DFT results

## mono-F-terminated Si(111), one F per top-layer Si, etch step ClF3(g) → ClF (near the surface, with no covalent bond to it) + 2 F (together on the site's own Si), with the surface's Si-Si (the named bond) parted (the first reaction of ClF3 near the Si-Si back bond of (*Si)3SiF), 1.15 nm² slab cell
transition-state theory on RPBE//r2SCAN+rVV10 results
remark: r2SCAN+rVV10 missed its lab check on barriers; a structure isn't fully relaxed; another bond may react more easily
log10 of the reaction rate per free site (s⁻¹) from the gas at 1 Torr and 25 °C: -8.9
log10 of the reaction rate per free site (s⁻¹) from the gas at 1 Torr and 250 °C: -4.3
log10 of the reaction rate per free site (s⁻¹) from the gas at 1 Torr and 600 °C: -1.6

## silanol-terminated SiO2(101) in the α-cristobalite structure, αOH = 4.9 OH/nm² (single silanols only), reaction O-Mo(NtBu)2(NMe2)* + H2O → O-Mo(NtBu)(NHtBu)(NMe2)(OH)* (addition across a double bond; following O-H* + Mo(NtBu)2(NMe2)2 → O-Mo(NtBu)2(NMe2)* + HNMe2; the grafted Mo is bonded to one O of the surface), in-plane supercell area 1.63 nm²
transition-state theory on ωB97M-V//r2SCAN+rVV10 results
remark: not checked against measurements
log10 of the reaction rate per free site in s⁻¹ from the gas at 1 Torr and 100 °C: -10.4
log10 of the reaction rate per free site in s⁻¹ from the gas at 1 Torr and 200 °C: -7.8
log10 of the reaction rate per free site in s⁻¹ from the gas at 1 Torr and 300 °C: -6.0
log10 of the reaction rate per free site in s⁻¹ from the gas at 1 Torr and 400 °C: -4.8
log10(k/s⁻¹) from the adsorbed state at 100 °C: -3.2
log10(k/s⁻¹) from the adsorbed state at 200 °C: -0.2

## (100)-(2×1) Si0.5Ge0.5 with one H on each dimer atom, etch step (*Ge)(*GeH)(*Si)SiH + HF(g) → (*Ge)(*GeH)(*Si)SiF + H2(g) (HF replacing H), starting geometry around one Si atom: bonds of 1.49 Å (Si-H), 2.36 Å (Si-Si), 2.40 and 2.45 Å (Si-Ge), in a cell of 1.22 nm²
transition-state theory on rev-vdW-DF2//r2SCAN+rVV10 results
remark: r2SCAN+rVV10 missed its lab check on barriers; one random arrangement of the alloy
log10 of the reaction rate per free site (s⁻¹) from the gas at 1 Torr and 25 °C: -13.2
log10 of the reaction rate per free site (s⁻¹) from the gas at 1 Torr and 250 °C: -6.1
log10 of the reaction rate per free site (s⁻¹) from the gas at 1 Torr and 600 °C: -2.2
log10(k/s⁻¹) from the adsorbed state at 25 °C: -6.9
log10(k/s⁻¹) from the adsorbed state at 250 °C: 1.2

## β-Si3N4(0001) with 6.0 NH2 and 6.0 NH per nm², reaction N-MoCl4* + NH3 → N-MoCl3(NH2)* + HCl (co-reactant's ligand exchange; following N-H* + MoCl5 → N-MoCl4* + HCl; the grafted Mo is bonded to one N of the surface; one surface proton has also moved), 1.50 nm² cell
transition-state theory on ωB97M-V//r2SCAN+rVV10 results
remark: r2SCAN+rVV10 missed its lab check on barriers; the products lie above the transition state
log10 of the reaction rate per free site in s⁻¹ from the gas at 1 Torr and 200 °C: -1.5
log10 of the reaction rate per free site in s⁻¹ from the gas at 1 Torr and 300 °C: -0.6
log10 of the reaction rate per free site in s⁻¹ from the gas at 1 Torr and 400 °C: 0.0
log10(k/s⁻¹) from the adsorbed state at 100 °C: -3.4
log10(k/s⁻¹) from the adsorbed state at 200 °C: 0.1
log10(k/s⁻¹) from the adsorbed state at 300 °C: 2.5

## clean Ge(001)-(2×1), reaction SiH4(g) → SiH3* + H* (dissociative adsorption) at neighbouring atoms of two dimers in one row (bare Ge and bare Ge), in-plane supercell area 2.56 nm²
transition-state theory on rev-vdW-DF2//r2SCAN+rVV10 results
remark: r2SCAN+rVV10 missed its lab check on barriers; a lower path may exist
log10 of the reaction rate per free site in s⁻¹ from the gas at 1 Torr and 300 °C: -0.2
log10 of the reaction rate per free site in s⁻¹ from the gas at 1 Torr and 400 °C: 0.3
log10 of the reaction rate per free site in s⁻¹ from the gas at 1 Torr and 500 °C: 0.6
log10(k/s⁻¹) from the adsorbed state at 300 °C: 7.0
log10(k/s⁻¹) from the adsorbed state at 400 °C: 7.7
log10(k/s⁻¹) from the adsorbed state at 500 °C: 8.3

## 4H-SiC(0001), with one OH on each top Si atom, etch step (*C)3Si(OH) + HF(g) → (*C)2SiF(OH) + *CH (HF breaking the Si-C back bond), 0.98 nm² cell
transition-state theory on rev-vdW-DF2//r2SCAN+rVV10 results
remark: r2SCAN+rVV10 missed its lab check on barriers; on the hexagonally stacked one of this polytype's two terraces
log10 of the reaction rate per free site in s⁻¹ from the gas phase at 1 Torr and 25 °C: -46.9
log10 of the reaction rate per free site in s⁻¹ from the gas phase at 1 Torr and 250 °C: -25.8
log10 of the reaction rate per free site in s⁻¹ from the gas phase at 1 Torr and 600 °C: -14.5
log10(k/s⁻¹) for barrier crossing from the adsorbed state at 25 °C: -44.3
log10(k/s⁻¹) for barrier crossing from the adsorbed state at 250 °C: -20.0
log10(k/s⁻¹) for barrier crossing from the adsorbed state at 600 °C: -7.0